Relaxed structures from a DFT study of these cases:
- C on O's site with added F near the interface of amorphous HfO2 on amorphous In2O3
- C on O's site near the interface of amorphous HfO2 on amorphous In2O3

They can include metastable forms and reference structures, such as a clean host or a free molecule. Learned potentials proposed many of the starting structures, and made any amorphous part.

A periodic cell (Hf40In52O158), relaxed in r2SCAN:
250
Lattice="11 0 0 0 11 0 0 0 26.2338" pbc="T T T"
O 10.856 9.499 0.011
Hf 5.691 5.405 0.312
O 9.527 7.16 0.299
Hf 7.71 8.147 0.284
O 5.79 9.419 0.291
O 0.018 4.523 0.405
O 3.965 6.338 0.441
In 1.848 5.628 0.526
O 1.018 0.853 0.558
In 9.813 0.228 0.703
O 7.717 0.832 0.754
O 2.728 3.64 1.001
O 2.738 9.697 1.066
In 4.163 8.214 1.295
In 5.726 0.266 1.462
In 0.738 2.887 1.469
O 3.788 1.246 1.632
O 6.539 7.064 1.582
O 8.617 9.279 1.772
In 10.764 8.254 1.904
O 9.853 1.952 2.005
O 5.7 4.459 2.044
O 1.6 7.194 2.005
In 7.9 2.888 2.092
In 2.081 0.14 2.439
O 6.127 1.926 2.703
In 4.239 3.045 2.726
O 8.44 4.837 2.672
O 1.052 4.698 2.908
O 0.24 10.073 3.004
O 1.306 1.891 3.31
In 6.703 5.867 3.299
O 4.243 7.495 3.273
O 5.644 10.151 3.351
In 7.524 9.195 3.525
In 10.202 5.26 3.624
In 2.381 6.405 3.772
O 10.246 7.422 3.844
In 10.19 1.515 4.08
O 3.525 4.534 4.135
O 8.208 2.27 4.24
O 2.671 10.517 4.464
O 7.306 7.444 4.571
In 6.333 1.046 4.668
O 4.266 2.06 4.719
In 1.691 3.511 4.651
In 4.204 9.043 4.695
O 10.59 3.428 4.939
In 0.79 9.49 4.975
O 7.945 10.599 4.961
O 6.355 4.906 5.113
O 2.305 7.977 5.294
O 9.247 5.415 5.578
O 1.387 5.51 5.618
O 10.665 0.357 5.713
In 8.117 3.681 5.809
In 9.247 7.418 5.799
In 4.67 3.799 5.893
In 3.14 0.785 6.104
O 6.503 2.488 6.324
O 5.105 10.95 6.31
O 1.866 2.407 6.436
In 6.244 6.627 6.439
O 4.828 8.168 6.475
O 10.546 8.856 6.568
In 8.93 10.349 6.769
In 10.852 4.702 6.881
In 2.627 6.627 7.032
O 4.45 5.527 7.132
O 7.793 8.183 7.14
In 0.307 1.455 7.505
O 9.6 3.006 7.463
O 1.89 10.809 7.659
O 7.291 5.249 7.775
In 5.83 1.352 7.896
O 4.283 2.873 7.921
In 5.766 9.406 7.888
O 9.951 6.29 8.117
O 1.574 4.833 8.229
O 7.385 10.844 8.166
O 10.107 10.992 8.49
O 1.665 7.57 8.614
In 0.429 9.238 8.6
In 5.685 4.492 8.859
In 8.148 7.062 9.051
O 4.679 10.95 9.131
O 6.108 7.788 9.171
In 8.668 3.446 9.295
In 2.732 3.479 9.319
O 1.265 1.956 9.445
O 6.621 2.515 9.493
In 0.472 6.032 9.558
In 2.648 0.251 9.653
O 9.563 8.669 9.749
In 8.605 10.784 10.038
O 10.341 4.352 10.187
O 4.191 4.676 10.159
O 7.448 4.981 10.243
O 1.428 9.814 10.487
O 9.158 1.851 10.714
In 5.559 1.194 10.889
O 6.65 10.353 10.959
O 3.534 1.607 11.098
In 5.795 8.382 11.146
In 0.18 2.68 11.165
O 3.92 7.436 11.363
O 7.716 7.425 11.429
O 0.587 6.887 11.485
O 1.889 4.143 11.56
O 7.292 4.56 11.643
In 9.698 8.197 11.804
In 2.09 8.4 11.858
In 3.727 5.418 11.995
O 8.993 10.246 12.134
In 8.235 2.792 12.466
O 6.601 1.506 12.639
O 0.862 1.471 12.844
O 10.184 3.662 12.91
In 0.336 5.356 12.934
In 2.874 2.426 12.977
O 4.452 3.772 13.14
In 7.562 6.114 13.083
O 5.868 8.907 13.233
In 7.136 10.538 13.21
O 0.171 8.889 13.253
O 9.482 6.782 13.449
O 3.144 9.148 13.454
In 10.342 10.825 13.579
O 3.136 6.341 13.798
O 5.694 6.136 13.942
O 9.199 1.605 14.011
O 1.55 3.879 14.231
O 7.33 3.849 14.256
O 3.644 1.103 14.523
Hf 4.532 7.923 14.488
Hf 0.084 2.575 14.67
In 2.246 10.481 14.695
Hf 5.367 4.242 14.844
O 0.497 6.188 14.926
O 8.985 9.451 14.925
Hf 10.415 7.903 15.076
O 6.965 0.441 15.208
O 0.501 0.502 15.219
Hf 2.317 5.516 15.498
Hf 7.961 2.342 15.602
O 9.707 3.713 15.662
O 1.111 8.817 15.677
O 6.121 8.153 15.78
O 3.605 3.959 15.905
O 3.803 9.773 16.001
Hf 4.908 0.597 16.127
O 5.923 2.627 16.218
O 3.405 7.14 16.205
O 9.021 6.662 16.366
O 9.241 1.083 16.558
O 0.963 2.47 16.582
O 5.975 5.359 16.598
Hf 8.233 10.346 16.648
Hf 7.049 7.131 17.077
Hf 2.397 8.595 17.219
Hf 9.375 4.817 17.278
O 1.789 5.084 17.415
O 10.185 9.877 17.362
O 6.113 10.498 17.364
Hf 0.156 0.75 17.482
O 8.057 3.273 17.491
O 3.749 1.219 17.612
Hf 2.588 3.143 17.655
O 8.116 8.642 17.93
O 1.681 10.447 17.852
Hf 6.29 4.034 18.031
O 0.759 7.503 18.055
O 7.709 5.57 18.438
O 4.428 3.527 18.531
O 10.624 4.5 18.746
O 8.109 10.949 18.77
Hf 10.162 8.561 18.921
O 1.552 1.694 18.952
O 6.026 7.705 19.004
O 3.313 9.054 19.046
O 10.14 1.585 19.092
Hf 6.559 9.743 19.139
Hf 2.985 0.174 19.344
Hf 1.258 5.845 19.326
O 2.15 3.906 19.63
O 3.183 6.284 19.608
O 9.055 7.242 19.967
O 4.971 10.684 19.993
Hf 0.249 2.974 20.131
O 6.11 4.503 20.154
Hf 7.186 6.406 20.343
O 10.395 9.97 20.288
Hf 8.919 0.682 20.445
Hf 4.114 3.677 20.521
O 0.484 7.556 20.54
Hf 3.986 7.772 20.462
O 7.172 1.848 20.68
O 3.717 1.715 20.774
O 0.315 4.96 21.141
O 7.21 10.21 21.093
O 1.938 10.762 21.155
O 8.501 5.122 21.315
O 9.585 2.528 21.37
O 5.523 6.971 21.421
Hf 5.651 0.785 21.622
Hf 0.839 9.165 21.764
Hf 7.45 3.521 21.88
Hf 9.935 6.546 21.861
O 1.112 2.496 21.961
O 3.216 4.736 21.952
O 2.754 8.133 21.975
O 7.852 7.546 22.105
O 5.36 2.861 22.23
O 9.299 0.163 22.426
O 10.02 8.552 22.664
Hf 2.479 1.096 22.805
O 4.231 10.933 22.755
Hf 8.075 9.58 22.909
Hf 1.338 4.451 22.989
O 6.417 4.911 23.071
O 0.754 6.506 23.079
Hf 10.218 1.808 23.32
Hf 6.399 6.912 23.418
O 6.761 0.377 23.528
O 8.194 2.825 23.567
Hf 4.432 4.405 23.596
O 6.146 8.917 23.632
O 0.811 0.596 23.774
O 2.979 2.836 23.799
O 4.491 6.48 23.844
O 1.16 9.053 23.829
O 9.37 6.262 23.94
O 10.774 3.683 23.981
Hf 2.579 7.32 23.973
O 2.499 5.225 24.489
Hf 4.998 10.322 24.577
Hf 10.457 7.896 24.724
O 8.554 9.008 24.83
O 3.121 0.467 24.869
O 3.501 8.917 24.921
O 9.373 1.167 25.072
Hf 7.423 1.775 25.149
O 5.03 3.848 25.442
In 9.418 4.735 25.373
O 6.914 6.569 25.368
Hf 1.744 10.144 25.548
O 5.483 1.099 25.645
O 1.251 7.309 25.577
In 3.57 2.243 25.9
O 7.794 3.617 26.192

A periodic cell (CFHf40In52O157, net moment 1 μB), relaxed in r2SCAN:
251
Lattice="11 0 0 0 11 0 0 0 26.2338" pbc="T T T"
O 10.923 9.507 0.027
Hf 5.352 5.552 0.145
O 9.508 7.143 0.196
Hf 7.771 8.247 0.24
O 5.883 9.539 0.202
O 1.127 0.861 0.534
O -0.001 4.635 0.48
In 9.84 0.261 0.582
O 3.798 6.642 0.601
O 7.749 0.921 0.713
In 1.742 5.835 0.842
O 2.759 3.769 0.957
O 2.848 9.737 1.118
In 5.765 0.422 1.372
In 0.825 2.922 1.355
O 3.82 1.347 1.564
In 4.424 8.43 1.56
O 8.742 9.458 1.654
O 9.969 1.999 1.815
O 5.565 4.763 1.934
O 6.608 7.563 1.857
In 8.006 2.889 1.974
In 10.752 8.55 2.045
O 1.482 7.445 2.259
In 2.2 0.21 2.473
O 6.148 2.138 2.579
In 4.241 3.175 2.648
O 8.377 4.824 2.714
O 1.148 4.922 2.9
O 5.642 10.206 3.151
O 0.278 10.322 3.21
O 1.436 2.042 3.25
In 6.677 5.947 3.258
In 7.457 9.107 3.311
In 10.201 5.387 3.482
O 4.283 7.604 3.506
O 9.771 7.486 3.59
In 10.349 1.427 3.85
In 2.428 6.576 3.92
O 8.322 2.049 4.026
O 3.565 4.585 4.172
In 6.416 1.01 4.516
O 2.799 10.642 4.468
O 4.415 2.071 4.568
O 10.494 3.489 4.612
In 1.641 3.662 4.657
O 7.087 7.532 4.665
In 4.306 9.152 4.949
O 7.926 10.415 4.854
O 6.57 4.939 5.116
In 1.002 9.79 5.294
In 8.42 3.602 5.508
O 2.361 8.134 5.48
O 9.368 5.558 5.618
In 9.052 7.585 5.596
O 10.66 0.529 5.698
In 4.907 3.809 5.714
O 1.449 5.628 5.655
In 3.329 0.987 6.08
O 5.205 10.796 6.127
O 6.766 2.449 6.153
O 1.817 2.559 6.471
In 6.259 6.595 6.498
O 10.427 8.887 6.459
In 8.983 10.547 6.607
O 4.756 8.102 6.845
In 10.89 5.003 6.986
In 2.816 6.766 7.146
O 4.601 5.388 7.208
O 4.279 2.557 7.338
O 9.798 3.11 7.319
O 7.63 8.102 7.285
O 1.926 10.812 7.308
In 0.31 1.462 7.509
In 6.039 1.552 7.867
In 5.894 9.523 7.944
O 7.483 0.014 8.018
O 7.594 5.155 7.996
O 1.715 4.971 8.185
O 10.29 6.606 8.312
O 10.152 10.88 8.415
In 2.785 3.274 8.559
In 0.103 8.839 8.595
O 4.592 0.28 8.849
O 1.855 7.663 8.777
In 8.263 6.971 8.99
In 8.665 3.467 9.09
In 5.783 4.791 9.06
O 1.433 1.86 9.39
O 6.704 2.799 9.352
In 2.496 10.853 9.386
O 6.138 6.811 9.621
In 0.787 5.921 9.775
O 9.344 8.64 9.847
O 10.368 4.299 9.932
In 8.587 10.695 9.938
O 4.112 4.073 9.971
O 6.54 9.657 10.106
O 0.989 9.82 10.414
O 9.159 1.781 10.654
O 3.786 9.659 10.785
In 5.193 0.238 10.86
In 0.201 2.76 11.042
In 5.331 8.098 11.029
O 7.571 4.404 11.11
O 8.461 6.423 11.123
F 3.448 1.419 11.436
O 1.639 4.496 11.46
O 3.616 6.982 11.475
O 0.584 7.082 11.509
In 3.666 4.998 11.744
In 2.165 8.564 11.662
C 8.059 5.394 11.761
In 9.793 8.191 11.887
O 8.835 10.123 12.074
In 7.825 2.379 12.216
O 6.49 0.781 12.316
O 0.822 1.664 12.778
O 10.183 3.915 12.991
In 0.517 5.538 12.995
O 4.49 3.678 13.124
O 5.787 8.561 13.073
In 10.367 0.038 13.24
In 2.881 2.37 13.285
O 0.171 9.137 13.388
In 7.169 10.064 13.434
O 3.037 8.923 13.549
O 9.709 6.919 13.586
O 9.142 1.651 13.897
In 8.571 5.156 13.876
O 7.119 3.371 14.014
O 1.583 3.924 14.258
O 4.152 6.021 14.336
O 3.598 0.94 14.562
Hf 0.007 2.677 14.612
Hf 4.465 8.06 14.701
In 2.137 10.377 14.7
O 8.719 9.301 14.808
Hf 5.357 4.337 14.888
O 6.903 5.796 14.882
O 0.863 6.442 14.864
O 0.438 0.589 15.13
O 6.854 0.366 15.159
Hf 10.47 8.082 15.191
O 9.508 3.816 15.538
Hf 7.854 2.193 15.592
Hf 2.489 5.538 15.632
O 6.142 8.387 15.772
O 1.201 8.878 15.79
O 3.554 3.789 15.917
O 3.814 9.761 16.048
Hf 4.84 0.57 16.196
O 5.874 2.638 16.228
O 9.196 6.557 16.336
O 3.34 7.23 16.373
O 9.112 0.921 16.548
O 0.748 2.537 16.609
Hf 7.061 6.868 16.611
Hf 8.087 10.135 16.572
O 5.566 5.393 16.871
O 10.081 9.54 17.003
Hf 0.064 0.743 17.388
Hf 9.333 4.774 17.359
O 1.792 5.075 17.432
Hf 2.282 8.569 17.442
O 7.999 3.248 17.453
O 6.195 10.691 17.469
O 3.612 1.169 17.605
Hf 2.519 3.102 17.671
O 7.844 8.414 17.782
O 1.522 10.431 17.935
Hf 6.203 3.988 18.062
O 0.658 7.514 18.156
O 7.64 5.605 18.317
O 4.365 3.396 18.56
O 10.605 4.488 18.796
O 8.422 10.448 18.814
O 1.48 1.691 18.932
Hf 9.947 8.641 18.866
O 10.074 1.562 19.021
Hf 6.537 9.691 19.153
O 3.193 9.058 19.252
Hf 2.91 0.162 19.418
Hf 1.207 5.852 19.416
O 5.828 7.829 19.377
O 2.108 3.898 19.648
O 3.141 6.297 19.605
O 9.036 7.217 19.911
O 4.96 10.767 19.905
Hf 0.224 2.942 20.135
O 6.073 4.497 20.112
Hf 7.119 6.428 20.293
O 10.474 9.92 20.278
Hf 8.921 0.627 20.423
Hf 4.059 3.648 20.528
O 7.179 1.81 20.558
Hf 4.023 7.67 20.584
O 0.494 7.448 20.678
O 3.615 1.699 20.816
O 7.174 10.236 21.06
O 0.287 4.938 21.191
O 1.91 10.739 21.212
O 9.562 2.513 21.309
O 8.431 5.134 21.277
Hf 5.628 0.772 21.572
O 5.486 6.71 21.61
Hf 7.445 3.486 21.811
Hf 0.849 9.102 21.791
O 3.192 4.744 21.944
Hf 9.872 6.548 21.868
O 1.062 2.482 21.988
O 7.815 7.604 21.993
O 5.361 2.846 22.144
O 2.765 8.014 22.109
O 9.312 0.148 22.359
O 10.014 8.546 22.665
O 4.244 10.888 22.704
Hf 2.474 1.066 22.824
Hf 8.051 9.582 22.891
Hf 1.296 4.457 23.04
O 6.479 4.784 23.176
Hf 10.226 1.807 23.274
O 0.53 6.436 23.29
O 8.197 2.726 23.447
O 6.765 0.311 23.462
Hf 6.633 6.775 23.489
Hf 4.438 4.408 23.559
O 6.206 8.804 23.665
O 0.802 0.587 23.784
O 2.971 2.838 23.786
O 9.027 6.315 23.877
O 1.18 9.017 23.866
O 10.729 3.68 24.029
Hf 2.659 7.312 24.109
O 4.683 6.386 24.174
O 2.551 5.248 24.42
Hf 5.062 10.301 24.539
Hf 10.485 7.896 24.722
O 3.156 0.446 24.831
O 8.623 9.091 24.812
O 3.56 8.932 24.919
O 9.361 1.114 24.979
Hf 7.441 1.813 25.092
O 4.975 3.849 25.433
In 9.419 4.863 25.405
O 5.502 1.151 25.535
O 6.878 6.607 25.581
Hf 1.831 10.113 25.598
O 1.289 7.341 25.651
In 3.542 2.256 25.858
O 7.904 3.58 26.099

A periodic cell (CFHf40In52O157, charge +3), relaxed in r2SCAN:
251
Lattice="11 0 0 0 11 0 0 0 26.2338" pbc="T T T"
O 10.931 9.524 0.047
Hf 5.348 5.535 0.133
O 9.524 7.197 0.265
Hf 7.776 8.253 0.251
O 5.853 9.542 0.258
O 1.133 0.875 0.544
In 9.821 0.254 0.586
O 10.946 4.64 0.556
O 3.79 6.611 0.63
O 7.736 0.928 0.73
In 1.73 5.82 0.832
O 2.743 3.769 0.965
O 2.84 9.753 1.129
In 0.817 2.901 1.336
In 5.752 0.428 1.387
In 4.39 8.416 1.515
O 3.819 1.364 1.582
O 8.737 9.483 1.688
O 9.971 1.982 1.835
O 5.572 4.766 1.94
O 6.632 7.585 1.901
In 8.006 2.864 1.973
In 10.742 8.534 2.016
O 1.483 7.449 2.249
In 2.193 0.217 2.471
O 6.147 2.142 2.614
In 4.244 3.187 2.646
O 8.354 4.747 2.878
O 1.168 4.946 2.931
O 0.29 10.302 3.234
O 5.659 10.261 3.233
O 1.434 2.05 3.261
In 6.667 5.957 3.262
In 7.447 9.117 3.318
In 10.216 5.388 3.463
O 4.281 7.643 3.498
O 9.8 7.476 3.605
In 10.37 1.427 3.86
In 2.432 6.591 3.901
O 8.338 1.997 4.046
O 3.57 4.609 4.175
In 6.418 1.014 4.523
O 2.8 10.659 4.488
O 4.392 2.093 4.585
O 10.503 3.502 4.632
In 1.651 3.672 4.654
O 7.105 7.534 4.679
In 4.317 9.188 4.936
O 7.917 10.37 4.91
O 6.539 4.973 5.133
In 1.006 9.784 5.279
In 8.403 3.63 5.43
O 2.38 8.139 5.478
O 9.364 5.566 5.64
In 9.059 7.591 5.59
O 10.678 0.526 5.709
In 4.896 3.827 5.716
O 1.459 5.641 5.666
In 3.316 1.014 6.084
O 6.76 2.479 6.136
O 5.206 10.84 6.165
O 1.809 2.576 6.484
In 6.266 6.613 6.505
O 10.433 8.886 6.46
In 8.999 10.565 6.617
O 4.789 8.144 6.826
In 10.888 4.98 6.976
In 2.798 6.75 7.124
O 4.582 5.429 7.198
O 9.79 3.099 7.319
O 7.646 8.111 7.295
O 1.932 10.829 7.314
O 4.272 2.595 7.354
In 0.311 1.47 7.515
In 6.028 1.563 7.84
In 5.921 9.546 7.925
O 7.492 0.041 8.03
O 7.566 5.173 7.993
O 1.704 4.951 8.182
O 10.286 6.585 8.322
O 10.149 10.885 8.419
In 2.781 3.274 8.594
In 0.093 8.811 8.586
O 1.848 7.649 8.734
O 4.577 0.316 8.858
In 8.259 6.968 8.995
In 8.657 3.473 9.077
In 5.768 4.797 9.056
O 6.697 2.807 9.325
O 1.432 1.851 9.405
In 2.491 10.836 9.375
O 6.133 6.813 9.627
In 0.796 5.901 9.772
O 9.335 8.642 9.839
O 10.388 4.254 9.915
In 8.592 10.694 9.945
O 4.101 4.115 9.983
O 6.513 9.659 10.067
O 0.985 9.787 10.36
O 9.141 1.776 10.634
O 3.753 9.678 10.784
In 5.171 0.236 10.857
In 5.29 8.104 11.003
In 0.188 2.748 11.079
O 7.613 4.377 11.098
O 8.487 6.402 11.11
F 3.453 1.434 11.434
O 3.566 6.998 11.423
O 1.649 4.485 11.459
O 0.573 7.06 11.487
In 2.118 8.586 11.701
In 3.666 5.033 11.778
C 8.084 5.377 11.75
In 9.797 8.191 11.877
O 8.83 10.12 12.049
O 6.529 0.784 12.236
In 7.857 2.391 12.22
O 0.822 1.657 12.785
O 10.174 3.895 12.949
In 0.504 5.524 12.985
O 5.786 8.587 13.009
O 4.467 3.668 13.103
In 2.859 2.373 13.285
O 0.244 9.122 13.312
In 7.148 10.072 13.414
O 3.07 8.927 13.537
In 10.244 10.916 13.46
O 9.701 6.935 13.577
O 9.144 1.646 13.876
In 8.569 5.162 13.882
O 7.12 3.351 13.985
O 1.579 3.92 14.237
O 4.15 6.024 14.293
O 3.59 0.942 14.54
Hf 0.011 2.664 14.598
Hf 4.485 8.07 14.7
O 8.832 9.435 14.71
In 2.163 10.371 14.706
O 0.862 6.424 14.845
Hf 5.355 4.326 14.876
O 6.887 5.783 14.861
O 6.856 0.359 15.117
O 0.456 0.579 15.132
Hf 10.49 8.045 15.218
O 9.5 3.814 15.506
Hf 7.856 2.188 15.591
Hf 2.501 5.54 15.628
O 6.237 8.412 15.673
O 1.217 8.864 15.765
O 3.554 3.789 15.892
O 3.853 9.755 16.021
Hf 4.848 0.579 16.193
O 5.878 2.632 16.207
O 9.182 6.55 16.3
O 3.363 7.24 16.351
O 9.12 0.898 16.525
O 0.745 2.54 16.593
Hf 7.057 6.857 16.603
Hf 8.084 10.11 16.555
O 5.564 5.384 16.855
O 10.049 9.438 16.965
Hf 0.071 0.77 17.406
O 8.002 3.239 17.439
Hf 9.331 4.764 17.354
O 1.804 5.077 17.421
Hf 2.28 8.559 17.45
O 6.216 10.71 17.451
O 3.601 1.163 17.587
Hf 2.524 3.103 17.672
O 7.798 8.407 17.765
O 1.506 10.42 17.919
Hf 6.208 3.988 18.064
O 0.663 7.502 18.136
O 7.647 5.603 18.305
O 4.37 3.389 18.55
O 10.607 4.487 18.784
O 8.446 10.427 18.797
O 1.474 1.691 18.919
Hf 9.954 8.636 18.883
O 10.064 1.573 19.019
Hf 6.542 9.693 19.148
O 3.191 9.06 19.243
Hf 2.909 0.158 19.419
Hf 1.21 5.849 19.415
O 5.824 7.838 19.396
O 2.111 3.895 19.642
O 3.139 6.304 19.602
O 9.013 7.236 19.916
O 4.963 10.772 19.892
Hf 0.219 2.946 20.142
O 6.072 4.503 20.105
Hf 7.109 6.431 20.308
O 10.482 9.931 20.281
Hf 8.923 0.619 20.425
Hf 4.062 3.649 20.524
O 7.184 1.808 20.564
Hf 4.021 7.673 20.592
O 0.472 7.457 20.658
O 3.618 1.696 20.812
O 7.182 10.23 21.055
O 0.287 4.935 21.186
O 1.915 10.735 21.211
O 9.565 2.504 21.32
O 8.433 5.135 21.283
Hf 5.627 0.774 21.563
O 5.478 6.711 21.629
Hf 7.453 3.484 21.82
Hf 0.846 9.102 21.796
O 3.195 4.742 21.945
Hf 9.872 6.55 21.872
O 1.062 2.476 21.991
O 7.813 7.591 22.019
O 5.364 2.85 22.14
O 2.754 8.014 22.113
O 9.311 0.144 22.366
O 10.01 8.543 22.674
O 4.249 10.885 22.708
Hf 2.478 1.065 22.82
Hf 8.051 9.58 22.9
Hf 1.304 4.455 23.037
O 6.485 4.783 23.192
Hf 10.232 1.793 23.279
O 0.536 6.434 23.28
O 6.767 0.317 23.47
O 8.213 2.747 23.469
Hf 6.626 6.774 23.509
Hf 4.441 4.399 23.556
O 6.212 8.805 23.701
O 0.811 0.575 23.795
O 2.975 2.834 23.787
O 9.047 6.314 23.92
O 1.172 9.006 23.881
O 10.757 3.662 24.056
Hf 2.649 7.308 24.11
O 4.683 6.375 24.205
O 2.547 5.243 24.429
Hf 5.056 10.305 24.541
Hf 10.481 7.889 24.733
O 3.16 0.448 24.835
O 8.628 9.096 24.83
O 3.552 8.926 24.941
O 9.355 1.111 24.989
Hf 7.436 1.806 25.088
O 4.976 3.83 25.436
In 9.43 4.806 25.377
O 5.501 1.139 25.553
O 6.876 6.614 25.614
Hf 1.825 10.125 25.584
O 1.275 7.319 25.657
In 3.539 2.255 25.856
O 7.904 3.576 26.128

A periodic cell (CFHf40In52O157, charge +3), relaxed in r2SCAN:
251
Lattice="11 0 0 0 11 0 0 0 26.2338" pbc="T T T"
O 10.908 9.525 0.029
Hf 5.428 5.549 0.206
Hf 7.725 8.216 0.235
O 9.521 7.22 0.315
O 5.845 9.54 0.259
O 1.086 0.871 0.546
O 10.911 4.615 0.513
In 9.806 0.24 0.623
O 3.789 6.552 0.578
O 7.724 0.907 0.745
In 1.723 5.761 0.761
O 2.698 3.741 0.98
O 2.81 9.754 1.127
In 0.765 2.89 1.321
In 5.721 0.415 1.378
In 4.327 8.374 1.448
O 3.787 1.351 1.591
O 8.674 9.416 1.706
O 6.496 7.442 1.782
O 9.916 2 1.86
In 10.691 8.43 1.932
In 7.952 2.888 1.997
O 5.553 4.72 2.011
O 1.486 7.414 2.161
In 2.144 0.21 2.457
O 6.109 2.107 2.637
In 4.205 3.153 2.67
O 1.083 4.922 2.923
O 8.241 4.722 3.079
O 0.195 10.285 3.114
O 5.572 10.24 3.235
O 1.384 2.031 3.254
In 7.364 9.126 3.288
In 6.483 5.968 3.401
O 4.209 7.574 3.441
In 10.15 5.387 3.547
In 2.347 6.552 3.842
O 10.029 7.503 3.767
In 10.321 1.451 3.872
O 8.282 1.985 4.076
O 3.548 4.547 4.193
In 6.362 0.98 4.523
O 2.658 10.604 4.515
O 4.353 1.999 4.645
In 1.607 3.659 4.621
O 7.109 7.561 4.568
O 10.456 3.498 4.697
In 4.216 9.109 4.872
O 7.84 10.376 4.923
In 0.79 9.651 5.071
In 8.315 3.636 5.41
O 6.435 4.987 5.362
O 2.231 8.112 5.434
O 1.394 5.611 5.639
In 8.958 7.598 5.608
O 10.691 0.531 5.696
O 9.254 5.559 5.703
In 4.823 3.699 5.806
In 3.17 0.923 6.12
O 6.721 2.396 6.211
O 5.047 10.695 6.208
O 1.827 2.65 6.456
O 4.664 7.88 6.624
O 10.38 8.954 6.551
In 8.947 10.634 6.615
In 10.817 5.017 6.973
In 6.119 6.344 7.001
In 2.769 6.695 7.011
O 7.634 7.855 7.223
O 4.287 5.162 7.305
O 9.677 3.183 7.385
In 0.299 1.653 7.496
O 4.187 2.34 7.479
O 1.812 10.925 7.598
In 5.966 1.324 7.816
In 5.71 9.348 7.848
O 7.373 10.75 8.043
O 1.614 5.185 8.225
O 10.028 0.214 8.384
O 10.279 6.556 8.366
In 2.944 3.639 8.526
O 7.327 5.184 8.588
In 0.285 9.418 8.566
O 2.191 8.028 8.766
O 4.661 10.972 9.041
In 8.374 7.125 9.053
O 5.902 7.701 9.121
In 8.613 3.368 9.227
O 1.447 2.233 9.35
O 6.624 2.423 9.512
In 2.612 0.408 9.582
O 9.543 8.862 9.725
In 0.551 5.793 9.89
In 5.981 4.494 10.029
C 2.676 7.732 9.963
In 8.632 10.835 10.007
O 10.231 4.251 10.076
O 3.284 6.653 10.102
O 4.06 3.997 10.262
O 1.123 10.184 10.391
O 9.216 1.809 10.675
O 6.727 10.203 10.763
In 5.528 0.942 10.851
In 6.016 8.251 11.048
In 0.234 2.736 11.131
O 7.894 7.204 11.179
O 3.541 1.111 11.353
O 7.516 4.315 11.44
O 1.522 4.615 11.501
O 0.404 7.082 11.491
F 5.453 6.105 11.576
In 9.644 8.252 11.85
In 1.822 8.772 11.805
In 3.487 5.174 11.97
O 8.969 10.254 12.098
O 6.622 1.279 12.545
In 8.218 2.634 12.475
O 0.925 1.559 12.795
O 10.147 3.665 12.9
In 7.629 5.833 12.875
In 0.159 5.47 13.033
O 5.815 8.73 13.01
In 3.003 2.173 13.076
O 4.45 3.671 13.142
O 0.211 9.005 13.276
In 7.14 10.358 13.263
O 9.419 6.785 13.435
O 3.138 9.093 13.37
In 10.285 10.838 13.598
O 3.51 6.262 13.787
O 9.234 1.57 14.048
O 1.577 3.926 14.171
O 7.298 3.551 14.289
O 6.246 6.063 14.407
O 3.663 0.959 14.602
Hf 0.124 2.611 14.61
Hf 4.511 8.016 14.553
O 8.859 9.389 14.668
In 2.24 10.378 14.753
Hf 5.418 4.138 14.88
O 0.613 6.305 14.902
O 6.929 0.319 15.166
O 0.518 0.508 15.186
Hf 10.411 7.966 15.217
Hf 2.395 5.484 15.482
O 6.232 8.437 15.558
Hf 7.988 2.151 15.698
O 9.709 3.574 15.719
O 1.212 8.793 15.702
O 3.589 3.846 15.875
O 3.86 9.677 16.006
Hf 4.93 0.551 16.213
O 9.025 6.458 16.163
O 3.447 7.119 16.206
O 5.92 2.526 16.262
Hf 7.039 6.844 16.44
Hf 8.079 9.991 16.536
O 9.195 0.734 16.623
O 0.966 2.451 16.57
O 5.754 5.242 16.685
O 9.93 9.023 16.958
Hf 9.352 4.741 17.307
Hf 2.388 8.509 17.331
Hf 0.162 0.809 17.439
O 1.828 5.051 17.374
O 8.063 3.179 17.541
O 6.28 10.729 17.499
O 3.645 1.1 17.607
Hf 2.605 3.113 17.657
O 7.495 8.334 17.7
O 1.44 10.319 17.934
Hf 6.29 3.953 18.083
O 0.806 7.443 18.098
O 7.63 5.606 18.286
O 4.436 3.388 18.548
O 10.638 4.475 18.747
O 8.556 10.237 18.828
O 1.518 1.659 18.941
O 10.092 1.565 19.032
Hf 10.181 8.604 18.978
O 3.23 9.004 19.171
Hf 6.586 9.645 19.151
Hf 2.945 0.112 19.404
Hf 1.273 5.813 19.35
O 5.82 7.844 19.509
O 2.151 3.872 19.622
O 3.208 6.233 19.616
O 9.058 7.257 19.872
O 4.978 10.721 19.912
Hf 0.243 2.942 20.132
O 6.128 4.48 20.114
Hf 7.148 6.417 20.26
Hf 8.963 0.572 20.422
O 10.575 9.984 20.358
Hf 4.105 3.653 20.525
O 7.225 1.798 20.568
O 0.489 7.51 20.586
Hf 4.038 7.643 20.594
O 3.671 1.688 20.791
O 7.214 10.242 21.058
O 0.318 4.946 21.151
O 2.001 10.704 21.228
O 9.599 2.49 21.332
O 8.461 5.141 21.289
Hf 5.651 0.771 21.538
O 5.486 6.627 21.622
Hf 7.485 3.48 21.827
Hf 0.896 9.107 21.827
Hf 9.909 6.555 21.852
O 1.103 2.473 21.979
O 3.219 4.716 21.961
O 7.829 7.589 21.998
O 5.398 2.849 22.139
O 2.779 8.013 22.124
O 9.31 0.145 22.382
O 10.027 8.538 22.672
O 4.285 10.913 22.727
Hf 2.514 1.074 22.811
Hf 8.058 9.569 22.9
Hf 1.333 4.461 23.006
O 6.516 4.76 23.23
O 0.603 6.455 23.21
Hf 10.258 1.779 23.278
O 6.798 0.312 23.507
O 8.25 2.765 23.5
Hf 6.596 6.771 23.452
Hf 4.468 4.401 23.582
O 6.199 8.807 23.677
O 0.84 0.555 23.774
O 3.018 2.827 23.798
O 9.137 6.301 23.915
O 1.177 8.998 23.899
O 10.793 3.651 24.029
Hf 2.656 7.294 24.114
O 4.673 6.389 24.171
O 2.54 5.229 24.443
Hf 5.057 10.307 24.541
Hf 10.472 7.877 24.729
O 8.608 9.059 24.827
O 3.163 0.452 24.85
O 9.384 1.114 25.014
O 3.546 8.924 24.964
Hf 7.453 1.773 25.087
In 9.411 4.734 25.311
O 4.97 3.875 25.492
O 6.918 6.58 25.537
O 5.499 1.154 25.561
O 1.245 7.284 25.638
Hf 1.806 10.141 25.567
In 3.547 2.271 25.86
O 7.877 3.572 26.159
